Computed values

δ-Ni2Si(100) slab in which one Ni atom 0.7 Å below the Ni-terminated surface is replaced by Ge, off-site relaxation of Ge, indices for a cell with b < a < c by BEEF-vdW on rescaled rev-vdW-DF2 geometries (remark: the same calculation in rev-vdW-DF2 missed its lab check on pure metals; the clean slab may be magnetic) -> E_f(Ge_Ni) vs. solid Ge and FM bulk Ni 0.13 eV
α-cristobalite SiO2(101) with 4.9 single silanols per nm², gain peak (mostly the O-H stretch of OH bonded to Mo) in the infrared difference spectrum (after less before, reacting groups only, field normal to the surface, 20 cm-1 line width) of the step O-MoCl4* + H2O + H2O → O-MoCl3(OH)* + HCl + H2O (earlier: MoCl5 binds at O-H and loses Cl as HCl), 1.6 nm² cell by r2SCAN+rVV10 (remark: not checked against measurements; the product may have lower forms) -> integrated absorption intensity A gained per cell, as for one IR line of equal height 9.4 km/mol